{"compound": "polar orthorhombic (Pca21) Hf0.5Zr0.5O2 with Co on 6.25% of the cation sites and compensating vacancies on 3.12% of the O sites", "system": "all stresses relaxed to zero, one SQS model Hf15Zr15Co2O62, homogeneous (not domain-wall) switching with polar and spacer layers swapped", "method": "HSE06 on r2SCAN+rVV10 geometries", "calculated band gap (at the transition state) [eV]": 4.57}
{"compound": "polar orthorhombic (Pca21) Hf0.5Zr0.5O2 with Gd on 6.25% of the cation sites, Ge on 3.12% of the cation sites and compensating vacancies on 1.56% of the O sites", "system": "stress-free, one quasi-random Zr15Hf14Gd2GeO63 cell, uniform polarization reversal through the tetragonal structure", "method": "HSE06 on r2SCAN+rVV10 geometries", "remark": "4f levels left out", "calculated band gap (at the transition state) [eV]": 5.24}
{"compound": "polar orthorhombic (Pca21) HfO2 with Y on 12.5% of the cation sites and compensating vacancies on 3.12% of the O sites, with the dopants filling adjacent cation planes in turn, normal to the polar phase's a axis", "system": "stress-free, Hf28Y4O62 cell", "method": "DFT (PBEsol)", "remark": "not checked against measurements", "calculated band gap (counting any defect levels) [eV]": 3.90}
{"compound": "rutile TiO2 with 1 Ca for Ti and 1 O vacancy in 8 formula units", "system": "lowest arrangement found, stress-free, space group Cm", "method": "DD-PBE0 on r2SCAN+rVV10 geometries", "remark": "not checked against measurements", "calculated band gap [eV]": 4.01}